Within PBEsol, ordered Ga0.875Al0.125P [P-4m2] is found to have a calculated direct band gap of 1.432 eV.

Within PBEsol, In2N4ScY [P3m1] (+3% (11-20) biaxial strain, out-of-plane dimension fixed) is found to have an energy relative to the unstrained structure of 20.98 meV/atom and a mean in-plane stress σ_∥ (positive = tensile) of 7.163 GPa.

Within PBE, Ag2GeMnS4 [I-42m] (remark: not the ground state; doubtful: it includes the strain energy of another functional's geometry) is found to have an E_f of -0.22 eV per atom.

Within PBE+D3(BJ), ordered InSe0.75S0.25 [P3m1] is found to have a hole eff. mass (directional harmonic avg.) of 0.153 m_0, a G_VRH of 14.51 GPa, a polycrystalline Young's modulus (Hill) of 37.01 GPa, a C11 of 64.66 GPa and a C12 of 21.38 GPa.